Calculated properties

compound  space group  case  method  remark  result
SrPbSn₂O₆  #44  -  SevenNet-0+D3(BJ) (machine-learned potential)  -  formation energy per atom -2.0 eV atom⁻¹
tetragonal KN₃  -  -  DD-RSH-CAM  -  calculated Eg (direct) 7.907 eV
SnPtS2Se2  P3m1  -  r2SCAN-L  -  calculated VBM–CBM gap 0.6 eV
ZrCdGa₂  #123  -  DFT (r2SCAN)  -  near-Fermi-level density of states (DOS, window half-width ≈ 0.2 eV) 0.280 states/eV per atom
Hf₄Ti₄BiAsSb₂  #38  -  DFT (r2SCAN)  -  formation energy per atom -0.6 eV atom⁻¹
CdAt₂  #137  -  r2SCAN+D3(BJ)  -  volume per atom 44 A^3/atom
BaRu₂GeAs  #107  -  hybrid DFT (HSE06)  -  bulk elastic modulus 74 GPa
Cs4TlBr5  I4  +0.5% biaxial strain in the (001) plane  LAK  -  calculated VBM–CBM gap 4.3 eV
Ag₃Co  #139  -  DFT (r2SCAN)  not the ground state  formation energy per atom 0.3 eV atom⁻¹
CsRbLi₂Br₂Cl₂  #38  -  hybrid DFT (HSE06)  -  volume per atom 31 A^3/atom
SrMg₂P₂  #164  +0.8% uniaxial strain along [0001]  DFT (LDA)  -  calculated VBM–CBM gap 1.3 eV
ZnHg₃S₄  #121  -  MACE-MPA-0 (machine-learned potential)  without LO-TO splitting  top zone-centre optical mode 269 1/cm
ScMg₃AlO₆  #160  -  DFT (LDA)  -  formation energy per atom -3.3 eV atom⁻¹
Ti2VSi6  C222  -  PBEsol+DMFT  -  maximum PM-phase persistent d-shell moment 0.107 μB; maximum equal-time d-shell moment 1.844 μB; mass enhancement factor 1.125
K₃NaN₄Cl₂  #8  -  PET-MAD-S 1.6 (machine-learned potential)  -  bulk elastic modulus 20 GPa
K₂RbYI₆  #146  -  PET-MAD-S 1.6 (machine-learned potential)  without LO-TO splitting  top zone-centre optical mode 149 1/cm